DFT results

Ag₃VO₄ [P4̄3m] by HSE12s => computed band gap 1.94 eV